Computed values

We ran r2SCAN with HSE06 band edges on Ce on Mg's site in MgZnO2 (space group Pmc21) (an ordered alloy) (remark: less sure for a partly filled d or f shell; an unsure finite-size correction; the host's gap may be too narrow; not checked against measurements) and found that its charge-state transition level (2+/1+) referenced to the VBM is 2.10 eV and its charge-state transition level (2+/1+) under the CBM is 1.77 eV.

We ran r2SCAN on ZrO2 (polar orthorhombic, No. 29) doped with Ga and V on 3.12% and 3.12% of the cation sites respectively (no applied stress, one quasirandom Zr30GaVO64 supercell, lowest-energy route found for polarity inversion of 32 f.u., path unconstrained) (remark: not checked against measurements) and found that its ferroelectric switching barrier is 8.7 meV per formula unit.